Computed values

[hybrid DFT (HSE06)] model 2 of the a-SiO2/a-InGaZnO4 interface with a nearby O vacancy and added F, d_int = 1.2 Å (in a-InGaZnO4, from interface #1) (remark: one site in one model; the defect moves or rebonds away from this site; a nearby site is lower; a lower structure may be missing; not checked against measurements): energy required to remove the F atom to a free atom, with the Fermi level at the VBM of amorphous InGaZnO4 = 2.25 eV, binding energy of F relative to a free F atom (positive if bound), Fermi level at midgap of amorphous InGaZnO4 = 3.56 eV, energy gain on capture of a free F atom (positive if bound), Fermi level at the a-InGaZnO4 conduction band minimum = 4.87 eV
[hybrid DFT (HSE06)] O vacancy with added F near the amorphous Al2O3/amorphous InGaZnO4 interface, d_int = 0.7 Å (in a-InGaZnO4, from interface #2) (remark: one site in one model; a lower structure may be missing; not checked against measurements): energy required to remove the F atom to a free atom, with the Fermi level at the VBM of amorphous InGaZnO4 = 3.18 eV, binding energy of F relative to a free F atom (positive if bound), Fermi level at midgap of amorphous InGaZnO4 = 4.49 eV, energy gain on capture of a free F atom (positive if bound), Fermi level at the a-InGaZnO4 conduction band minimum = 5.80 eV